Computed values

Formula  Symmetry  System  Method  Remark  Result
alpha-cristobalite SiO$_{2}$ (101) surface carrying 4.9 × 10¹⁴ single silanols/cm²  -  band of the Si-O stretch of OH bonded to Si (mixed with the bend of OH bonded to Si; motion of the slab's own bonds; one mode per cell) at the reacting site after the step O-HfCl3* + H → O-HfCl2* + HCl (earlier: HfCl4 binds at O-H and loses Cl as HCl), cell area 1.6 nm²  rev-vdW-DF2  not checked against measurements; the product may have lower forms; less sure, as it couples to atoms that were held  infrared intensity per cell for polarization perpendicular to the surface 41 km/mol
m-hafnium oxide  -  Sr-vacancy pair ($\mathrm{Sr_{Hf}}$–$\mathrm{V_{O}}$), O sublattice position coordinated by 3 Hf atoms, mean separation 2.08 Å, total spin magnetization 0 μB (charge state +2), 1 μB (charge state +1), metastable state of the +2 defect  DD-r2SCAN  may be a broken-symmetry spin state; one charge is never the lowest (negative U)  generalized coordinate change ΔQ, charge states +2/+1 5.68 amu^½ Å; ΔR$_{max}$ between charge states +2 and +1 0.18 Å
HfC (hafnium carbide)  #225  Sb incorporated on the Hf sublattice ($\mathrm{Sb_{Hf}}$)  r²SCAN  -  Sb Bader charge 1.77 e; local magnetic moment on Sb 0 μ_B; relaxation volume ΔV$_{rel}$ 1.4 Å3; nearest Sb–C separation 2.32 Å
beta-silicon nitride  #176  Ge-Si pair ($\mathrm{Ge_{Si}}$–$\mathrm{Si_{N}}$), charge +2, spin 1/2, on the N site with 3 Si at a mean 1.74 Å, about Cs symmetry, nucleus: N with 3 Si at 1.73 Å, 5.39 Å from the atom with the most spin, mean of 2 alike  DD-PBE0 on HSE06 geometries  -  isotropic ¹⁴N hfcc 1.17 MHz; nitrogen-14 anisotropic hyperfine parameter (A∥ − a)/2 0.28 MHz; e²Qq/h (¹⁴N) -2.34 MHz; Voronoi spin population of the atom 0.005 electrons